First-principles data

[HSE06] Sr2BiSbV2O10 (P1): SrBiVO5–SrSbVO5 mixing energy (P-1 endmembers as reference) = -2.721 meV/atom
[PBEsol] orthorhombic Y2AgNi3Ge4 (yttrium silver nickel germanide) (#21), substitutional silicon on the germanium site (Si_Ge) (site 2 of 3), sublattice concentration 1/12: unit-cell parameter a = 5.742 Å, b = 5.773 Å, lattice parameter c = 9.774 Å, ⟨d⟩ from the doped site to its 4 NNs = 2.293 Å, change in average atomic volume = -0.597 %